RbVO2(SO4) [P212121] by DFT (r2SCAN) => highest polar longitudinal frequency 1311 cm-1